{"formula": "NiPt2Pd3SiGe2", "sg": "Pm", "xc": "MACE-MPA-0 (machine-learned potential)", "S-wave velocity of the polycrystalline material [km/s]": 1.816, "Debye temperature (elastic) [K]": 249.3}
{"formula": "ordered ZnSnSb0.25P1.75", "sg": "P1", "xc": "MACE-MPA-0+D3(BJ) (machine-learned potential)", "S-wave velocity of the polycrystalline material [km/s]": 2.523, "Debye temperature (elastic) [K]": 293.7}
{"formula": "AlGaNP", "sg": "P222_1", "xc": "r²SCAN", "S-wave velocity of the polycrystalline material [km/s]": 4.363, "Debye temperature (elastic) [K]": 583.3}
{"formula": "ordered Si0.125Ge0.875", "sg": "P-43m", "xc": "GGA-PBEsol", "S-wave velocity of the polycrystalline material [km/s]": 3.196, "Debye temperature (elastic) [K]": 373.0}
{"formula": "Ta4NbVN6", "sg": "P3", "xc": "MACE-MPA-0 (machine-learned potential)", "S-wave velocity of the polycrystalline material [km/s]": 2.595, "Debye temperature (elastic) [K]": 391.6}
{"formula": "ordered BaI0.25Cl1.75", "sg": "Pm", "xc": "PET-OMAD-S (machine-learned potential)", "S-wave velocity of the polycrystalline material [km/s]": 1.661, "Debye temperature (elastic) [K]": 179.3}
{"formula": "MoSi3C4", "sg": "P-43m", "xc": "PET-OMat-S (machine-learned potential)", "remark": "not the ground state", "S-wave velocity of the polycrystalline material [km/s]": 4.907, "Debye temperature (elastic) [K]": 726.4}
{"formula": "Cd3Hg3Be2Zn4S12", "sg": "Cm", "xc": "PET-OMat-S+D3(BJ) (machine-learned potential)", "S-wave velocity of the polycrystalline material [km/s]": 2.079, "Debye temperature (elastic) [K]": 251.2}
{"formula": "ordered SnSe1.5S0.5", "sg": "R-3m", "xc": "GGA-PBE", "S-wave velocity of the polycrystalline material [km/s]": 1.990, "Debye temperature (elastic) [K]": 218.3}
{"formula": "SnRbCsCl6", "sg": "F-43m", "xc": "r²SCAN", "S-wave velocity of the polycrystalline material [km/s]": 1.461, "Debye temperature (elastic) [K]": 154.5}
{"formula": "ordered Mg0.25Zn0.75Se", "sg": "P-43m", "xc": "PET-OMAD-S (machine-learned potential)", "S-wave velocity of the polycrystalline material [km/s]": 2.217, "Debye temperature (elastic) [K]": 258.8}
{"formula": "ordered TiSi0.5Ge0.5N2O", "sg": "P1", "xc": "MACE-MPA-0+D3(BJ) (machine-learned potential)", "S-wave velocity of the polycrystalline material [km/s]": 3.183, "Debye temperature (elastic) [K]": 429.3}
{"formula": "Ru3RhAl4", "sg": "Im-3m", "xc": "r²SCAN", "S-wave velocity of the polycrystalline material [km/s]": 3.815, "Debye temperature (elastic) [K]": 534.5}
{"formula": "MoNb2WTa2C3N3", "sg": "Cm", "xc": "PET-OMat-S (machine-learned potential)", "S-wave velocity of the polycrystalline material [km/s]": 3.731, "Debye temperature (elastic) [K]": 561.2}
{"formula": "ordered BaSe0.25S1.75", "sg": "P1", "xc": "MACE-MPA-0+D3(BJ) (machine-learned potential)", "S-wave velocity of the polycrystalline material [km/s]": 1.650, "Debye temperature (elastic) [K]": 178.5}
{"formula": "BiLuLi2S4", "sg": "C2/m", "xc": "GGA-PBEsol", "S-wave velocity of the polycrystalline material [km/s]": 2.379, "Debye temperature (elastic) [K]": 290.1}
{"formula": "ordered LiBr0.75Cl0.25", "sg": "Pm-3m", "xc": "DFT-LDA", "S-wave velocity of the polycrystalline material [km/s]": 2.553, "Debye temperature (elastic) [K]": 321.1}
{"formula": "In2Al2Sb3N", "sg": "Cmm2", "xc": "MACE-MPA-0 (machine-learned potential)", "S-wave velocity of the polycrystalline material [km/s]": 1.729, "Debye temperature (elastic) [K]": 194.9}
{"formula": "Na2Sb2Te3Se", "sg": "Pm", "xc": "MACE-MPA-0+D3(BJ) (machine-learned potential)", "S-wave velocity of the polycrystalline material [km/s]": 1.830, "Debye temperature (elastic) [K]": 197.7}
{"formula": "ordered Hf1.5Zr0.5Ga", "sg": "Fmm2", "xc": "PET-OMAD-S (machine-learned potential)", "S-wave velocity of the polycrystalline material [km/s]": 2.258, "Debye temperature (elastic) [K]": 279.4}
{"formula": "La4SeSO12", "sg": "C2", "xc": "MACE-MPA-0+D3(BJ) (machine-learned potential)", "S-wave velocity of the polycrystalline material [km/s]": 2.673, "Debye temperature (elastic) [K]": 370.9}
{"formula": "SnHfZn4O8", "sg": "F-43m", "xc": "GGA-PBEsol", "S-wave velocity of the polycrystalline material [km/s]": 2.615, "Debye temperature (elastic) [K]": 388.2}
{"formula": "ZrGe2Si3N8", "sg": "Pm", "xc": "MACE-MPA-0 (machine-learned potential)", "S-wave velocity of the polycrystalline material [km/s]": 3.112, "Debye temperature (elastic) [K]": 452.9}
{"formula": "ordered Sn0.5Si0.5O2", "sg": "C222_1", "xc": "GGA-PBE", "S-wave velocity of the polycrystalline material [km/s]": 2.283, "Debye temperature (elastic) [K]": 284.7}
{"formula": "ordered Hg0.25Mg0.25Zn0.5S0.5Se0.5", "sg": "P1", "xc": "PET-OMat-S+D3(BJ) (machine-learned potential)", "S-wave velocity of the polycrystalline material [km/s]": 1.996, "Debye temperature (elastic) [K]": 233.9}
{"formula": "Sn5Mn6MgGe", "sg": "P6mm", "xc": "PET-OMat-S (machine-learned potential)", "S-wave velocity of the polycrystalline material [km/s]": 2.567, "Debye temperature (elastic) [K]": 328.7}
{"formula": "Bi3Co4Zr4Sb", "sg": "P-43m", "xc": "PET-OMat-S (machine-learned potential)", "S-wave velocity of the polycrystalline material [km/s]": 2.770, "Debye temperature (elastic) [K]": 338.0}
{"formula": "ordered InSb0.25As0.75", "sg": "P-43m", "xc": "PET-OMAD-S (machine-learned potential)", "S-wave velocity of the polycrystalline material [km/s]": 2.096, "Debye temperature (elastic) [K]": 224.7}
{"formula": "ordered Li9Si3.5Ge0.5", "sg": "P3m1", "xc": "PET-OMat-S (machine-learned potential)", "S-wave velocity of the polycrystalline material [km/s]": 4.153, "Debye temperature (elastic) [K]": 553.8}
{"formula": "AgCu3O2", "sg": "R-3m", "xc": "GGA-PBEsol", "S-wave velocity of the polycrystalline material [km/s]": 1.266, "Debye temperature (elastic) [K]": 178.9}
{"formula": "ordered In0.5Ga0.5AlO3", "sg": "R3", "xc": "SevenNet-0 (machine-learned potential)", "S-wave velocity of the polycrystalline material [km/s]": 4.023, "Debye temperature (elastic) [K]": 621.0}
{"formula": "CdCoAs", "sg": "P4/nmm", "xc": "GGA-PBEsol", "S-wave velocity of the polycrystalline material [km/s]": 2.087, "Debye temperature (elastic) [K]": 276.5}